First-principles data

formula, system, functional, remark, "shortest interfacial Si-W bond, adsorbate Si to substrate W [Å]", "shortest interfacial F-W bond, adsorbate F to substrate W [Å]", maximum adsorption-induced Si–F bond length change [Å]
"SiF4/W(110), clean surface", "undissociated, 0.88 molecules/nm²", r2SCAN+rVV10, "partly dissociated, with a bond stretched by over 18%; at best metastable, as a reacted form is lower in r2SCAN+rVV10", 2.55, 2.12, 0.286